Calculated properties

1. Ta2Ti(0001) surface in P-3m1, 11.3 Å thick layer: DFT (PBE) density of states within about 0.2 eV of the Fermi level 1.554 states/eV per atom